First-principles data

MACE-MPA-0 (machine-learned potential) gives a neutral arsenic monovacancy (4-fold site) in tetragonal Zn4RbAs3 [P4/mmm, #123] (supercell size: 32 atoms, reference: pure elements) a defect formation energy of 1.46 eV.

DFT-PBEsol gives a neutral silicon monovacancy (site 2 of 4) in trigonal Sn2Si4C3Ge3 [P3m1, #156] (supercell size: 36 atoms, reference: pure elements) (remark: doubtful) a defect formation energy of 1.58 eV.